Simulation summary

CH3Cl on the Si-terminated (10-12) surface of NbSi2 by r2SCAN+rVV10//rev-vdW-DF2 (remark: the same calculation in rev-vdW-DF2 missed its lab check) => ΔE_ads (negative for stable adsorption) -0.47 eV, E_form (ref. CH4(g), HCl(g), H2(g)) 0.48 eV
a-SiO2 slab with 4.1 surface OH per nm², reaction O-H* + SiH3Cl → O-SiH3* + HCl, 1.45 nm² supercell by r2SCAN+rVV10 (remark: not checked against measurements; one patch of a glass that a learned potential made; the reference surface relaxed to a lower form; the slab has a lower form) => reaction energy before product desorption, relative to the separated reactants -0.53 eV, reaction energy from the separated reactants to the separated products -0.09 eV, byproduct desorption energy, E_des 0.43 eV
hydrogen-occupied oxygen vacancy (one H) in a-In-Ga-Zn-O, metal atomic ratio In:Ga:Zn = 2:1:3 by DD-PBE0 (remark: a learned potential made the glass; not checked against measurements; leaves out sites that trap nothing; some of its traps are shallow in r2SCAN, and may ionise in a larger cell) => spread (1σ) of the +1/-1 defect transition level over sites 0.27 eV, site-to-site variation (standard deviation) of the +1/-1 level, after any energetically favorable hop at each charge 0.31 eV
the aqueous cleavage of the Ge-Si bond of Ge(OSiH3)(SiH3)2-SiH3 (a cluster model of SiGe under its native oxide) by water, 3 further explicit waters, in pure water, direct path with no adduct by ωB97M-V/SMD//B3LYP-D4 (remark: this method missed its lab check) => electronic energy of the reactant complex relative to the isolated reactants -28.4 kJ mol⁻¹, electronic energy of the transition state relative to the separated reactants (Ge-O forms, Ge-Si breaks and H transfer) 125.7 kJ/mol, product complex (PC) electronic energy relative to infinitely separated reactants -35.8 kJ mol⁻¹
process CClBrI(g) + e⁻ → CClBr(g) + I⁺(g) + 2e⁻ by CCSD(T)//ωB97X-D3(BJ) (remark: not checked against measurements) => thermodynamic threshold energy at 0 K 11.84 eV
the gas-phase dissociative ionization e⁻ + CFCl → CCl + F⁺ + 2 e⁻ by ωB97M-V//ωB97X-D3(BJ) => thermodynamic threshold energy at 0 K 22.45 eV
a-Al2O3/β-Ga2O3(-201), O atom (bonded to 3 Al at 1.74 to 1.93 Å; 2.8 Å from the defect's centre; 3.5 Å into the amorphous Al2O3 from the interface) at an O vacancy (charge 0; 5.4 Å into the amorphous Al2O3 from the interface) in a stack by r2SCAN ΔSCF on HSE06 geometries (remark: atoms' shifts narrowly missed their lab check; one small model of the interface; the glass has partly ordered; includes this model's interface dipole) => core-level O 1s binding-energy shift (relative to the mean line inside the β-Ga2O3 without the defect) -0.28 eV
GaSb (gallium(III) antimonide) (F-43m), Mn substituting for Ga at the (111) coherent twin boundary, rotation-type twin, total supercell charge -1 by PBEsol on r2SCAN geometries (remark: not checked against measurements) => dopant segregation energy at the site closest to the fault plane, taken from the side of the polar fault with the lower dopant energy, negative values meaning segregation is favored -0.007 eV
Sc-doped tetragonal (P42/nmc) ZrO2 with Sc on 18.8% of cation sites and compensating vacancies on 4.69% of O sites, cell and ions relaxed to zero stress, single Zr26Sc6O61 SQS cell by DFT-HSE06 (remark: not checked against measurements) => average high-frequency dielectric constant ε∞ 4.60
complex of F with a Si dangling bond (back-bond atoms: Ge, O, Si) near the interface of HfO2/SiO2 on Si0.5Ge0.5(001) held at the in-plane lattice constant of Si, interface 4: lower (001) face of Si0.5Ge0.5 abutting SiO2, 0.4 Å into Si0.5Ge0.5 by DFT-r2SCAN (remark: one site in one model; the site was built around H, so may be tight; a lower structure may be missing; not checked against measurements) => Eb(F) at constant q = 0 (vs. free F atom, Eb > 0 means bound) 6.36 eV, binding energy relative to an isolated F atom (positive if bound) with the Fermi level at the valence band maximum of Si0.5Ge0.5 6.36 eV, binding energy with respect to free atomic fluorine for a mid-gap Fermi level in Si0.5Ge0.5 (positive means favourable) 6.36 eV, F binding energy Eb (free-atom reference, positive if bound, EF at the Si0.5Ge0.5 CBM) 6.25 eV
gaseous CrH⁻, anion of: chromium monohydride by ωB97M-V//ωB97X-D3(BJ) (remark: a ground state's spin is unsure; spin-contaminated) => multiplicity of the electronic ground state 5
gaseous CoCl(CO)2⁻, doublet, anion of: dicarbonylchlorocobalt by ωB97X-D3(BJ) => internuclear separation R(Co–Cl) 2.212 Å, r(Co-C) (center to ligand) 1.764 Å, C–Co–C angle 96 degrees, C–Co–Cl interatomic angle 132 degrees
L12 Al3Lu(111) with one adsorbed F atom per cell, 120 Å² surface cell by DFT-r2SCAN (remark: not checked against measurements) => fraction of reflected electrons with conserved in-plane wavevector 0.83, interband reflection probability of electrons 0.31
gaseous SeCl(OEt)⁺, doublet, cation of: chloro(ethoxo)selenium by ωB97X-D3(BJ) => internuclear separation R(Se–Cl) 2.079 Å, internuclear separation R(Se–O) 1.686 Å, Cl–Se–O interatomic angle 106 degrees
ZnO (zinc monoxide), oxygen divacancy (Va(O)–Va(O)), charge-state-specific ground-state geometry by DFT-HSE06 (remark: not checked against measurements) => lowest principal value of the force dipole tensor at defect charge q = +2, Fermi level at the top of the valence band (positive when it dilates the crystal) 3.4 eV, intermediate principal component of the defect elastic dipole in charge state +2, Fermi energy at the valence-band maximum, positive for a defect that expands the host 6.0 eV, largest elastic dipole eigenvalue at charge +2, Fermi energy at the valence-band maximum (positive if the lattice expands) 9.1 eV
delta-Ni2Al3 by DFT-r2SCAN (remark: not checked against measurements) => G/A (ballistic) across (0001) 0.416 ×10¹⁵ S/m², G/A (ballistic) across (10-10) 0.568 ×10¹⁵ S/m², G/A (ballistic) across (11-20) 0.563 ×10¹⁵ S/m², G/A (ballistic) across (10-11) 0.536 ×10¹⁵ S/m², ⟨G/A⟩ in the ballistic limit, averaged over all plane normals 0.526 ×10¹⁵ S/m²
CH3NCH2 adsorbed on W(110) by rev-vdW-DF2 (remark: this method missed its lab check on binding energies) => Gibbs adsorption energy within the harmonic approximation at 200 °C and 10 Pa -1.50 eV, Gibbs adsorption energy within the harmonic approximation at 300 °C and 10 Pa -1.23 eV, Gibbs adsorption energy within the harmonic approximation at 400 °C and 10 Pa -0.96 eV
antipolar orthorhombic (Pbca) Hf0.5Zr0.5O2 with Mg on 3.12% of the cation sites and compensating vacancies on 1.56% of the O sites, clamped to the polar phase's (111) plane at -2% biaxial strain, in its own lowest orientation, one quasi-random Zr16Hf15MgO63 cell by HSE06 on r2SCAN+rVV10 geometries (remark: not checked against measurements) => computed bandgap energy (counting any defect levels) 5.50 eV
H dopant on the O site at the 180° (100) domain wall in orthorhombic Pca2_1 HfO2, with the tetragonal pattern reversed and the polar layers in register, charge +1, defect at (0.25, 0.75, 0.25) of the non-polar parent's cell, 3-fold O site, one defect per 51 Å² of wall, wall moving with oxygen crossing the cation plane by r2SCAN on r2SCAN+rVV10 geometries (remark: not checked against measurements; the wall slides freely from some places; uncorrected for its images' field, which can attract the wall) => overall energy barrier for the domain wall to pass the defect, easier direction 0.537 eV, ΔE_barrier for the DW to pass the defect, overall, harder direction 0.544 eV
Mg/Ta co-substituted anatase TiO2 with 1 Mg and 2 Ta on the Ti sublattice per 8 f.u., lowest-energy configuration found, relaxed at zero stress, space group Cm, ideal anatase axes a ≤ b, single domain, clamped, 0 K by DFT-PBEsol (remark: the same calculation in r2SCAN+rVV10 missed its lab check; the cell is polar, so this may be a frozen ferroelectric's response) => secant permittivity along b between ±1 MV/cm 74.3, field-induced polarization at 1 MV/cm along the b axis, for the stiffer field polarity 6.36 μC/cm², stored energy density U under an electric field of 1 MV/cm in the less polarizable sense along b 2.77 J/cm³, induced polarization along b at 1 MV/cm for the field polarity with the larger response 6.62 μC/cm², energy-storage density W at E = 1 MV/cm (E ∥ b, softer polarity) 2.89 J/cm³
hydroxylated m-ZrO2 (-111) surface, bridging OH density 4.5 nm⁻², etch step *Zr + *OH + HI(g) → *Zr-I + H2O(g) (HI turning OH into H2O), 1.33 nm² surface cell by ωB97M-V//r2SCAN+rVV10 (remark: not checked against measurements; no saddle was found; the barrier from the intact adsorbed state is unknown) => overall activation barrier including product desorption (maximum energy increase from any state to a subsequent one) 0.83 eV
ZrSi2 (Cmcm), interstitial Zr, in an open site, not as a dumbbell, lowest such form found by r2SCAN + dilute-defect thermodynamics with r2SCAN vibrations (remark: not checked against measurements) => log₁₀ of the thermal-equilibrium defect concentration per lattice site at 400 °C at exact stoichiometry -42.5, log10 of the equilibrium defect site fraction (per lattice site) at 400 °C, 0.2 at.% Si excess -48.2, log10 of the equilibrium defect site fraction (per lattice site) at 400 °C, 0.2 at.% Zr excess -31.0
amorphous InGaZnO_x (In/Ga/Zn molar ratio 1/3/6), Zn atom (bonded to 4 O; to 5 O without the defect; 3.29 Å from the defect) at an O vacancy (charge +2; the missing O was bonded to 1 Ga and 3 Zn; nearest metals Ga at 2.1 Å, Zn at 2.4 Å, Zn at 2.4 Å, Zn at 2.6 Å and Zn at 2.9 Å) by HSE06 on r2SCAN geometries (remark: such values missed their lab check; a learned potential made the glass; includes a lasting rearrangement of the glass) => electric quadrupole interaction constant C_Q(⁶⁷Zn) 5.6 MHz
adsorbate-free Cu(111) surface, ordered monolayer of the carboxylic acid C7H5F9O2 (R-COOH → RCOO* + ½ H2, R = 1H,1H,2H,2H-perfluorohexyl), molecular coverage 3.64 nm⁻², 2 per periodic cell by BEEF-vdW on rev-vdW-DF2 geometries (remark: this kind of calculation missed its lab check; such changes were mostly too negative) => work function shift ΔΦ on coating 1.25 eV